First-principles data

Q: What does EAM (force field) give for Co2Ag3Cu in P2/m?
A: The bulk modulus is 134 GPa.

Q: What does PET-OMat-S (machine-learned potential) give for orthorhombic CsRbFe₄As₄ in Cmmm, no. 65?
A: The bulk modulus is 32 GPa.

Q: What does DFT-PBE give for trigonal InAlSb₂ in P3m1, no. 156?
A: The bulk modulus is 42 GPa.

Q: What does DFT-PBE give for trigonal Al₃PAs₂ in P3m1, no. 156?
A: The bulk modulus is 72 GPa.

Q: What does SevenNet-l3i5 (machine-learned potential) give for monoclinic HgZnS₂ in Cm, no. 8?
A: The bulk modulus is 56 GPa.

Task: estimate the PET-MAD-S 1.6 (machine-learned potential) result for orthorhombic Pb₄C₃Ge in Amm2, no. 38.
Answer: bulk modulus 63 GPa

Task: estimate the DFT-PBEsol result for monoclinic SnGe₈Si in Cm, no. 8.
Answer: bulk modulus 64 GPa

Task: estimate the PET-OMat-S (machine-learned potential) result for rhombohedral LaPt₂Si in R-3m, no. 166.
Answer: bulk modulus 118 GPa

In the lab, Sc2O3 (Ia-3) shows a bulk modulus of 154 GPa.
Q: What does DFT-PBE give for Sc2O3 in R-3c?
A: The bulk modulus is 174 GPa.

Q: What does Stillinger-Weber (force field) give for trigonal Cd₃HgS₃Se in P3m1, no. 156?
A: The bulk modulus is 59 GPa.

Task: estimate the SevenNet-0 (machine-learned potential) result for IrPt3GeSi3 in Pm.
Answer: bulk modulus 153 GPa

Q: What does DFT-PBEsol give for CdSnS2 in R-3m?
A: The bulk modulus is 72 GPa.

Q: What does MACE-MPA-0 (machine-learned potential) give for TaNbFe4Ga2 in R-3m?
A: The bulk modulus is 218 GPa.

Q: What does PET-OMat-S+D3(BJ) (machine-learned potential) give for trigonal ZrSSe in P3m1, no. 156?
A: The bulk modulus is 41 GPa.

Task: estimate the DFT-PBE result for purple plague (Al₂Au).
Answer: bulk modulus 105 GPa

Q: What does PET-OMat-S (machine-learned potential) give for tetragonal La₃In₄Cl in I4/mcm, no. 140?
A: The bulk modulus is 50 GPa.